First-principles data

| crystal | space group | method | remark | vt (polycrystal) [km/s] | Debye characteristic temperature from elastic data [K] |
|---|---|---|---|---|---|
| LuAl₂GaN₄ | Cmmm | PBEsol | - | 4.258 | 654.4 |
| Al₂STe₂ | Imm2 | r2SCAN | - | 2.153 | 229.2 |
| CaSnSb₂O₈ | C2/m | PBEsol | doubtful: it relaxed to a cell whose proportions differ from the given one's by over 8% | 3.632 | 519.4 |
| BaPtP6 | C2/m | r2SCAN | - | 2.492 | 291.0 |
| ordered Mg₀.₅Zn₀.₅LaIn | Cmme | PET-OMat-S (machine-learned potential) | - | 1.685 | 185.2 |
| TiTaNiGa₅ | P4/mmm | PBEsol | - | 2.749 | 371.8 |
| Cu₂CdGeTe₄ | P1 | MACE-MPA-0 (machine-learned potential) | - | 1.424 | 153.6 |
| ordered Ga₀.₂₅Al₀.₇₅P₀.₇₅As₀.₂₅ | R3m | r2SCAN | - | 4.030 | 482.6 |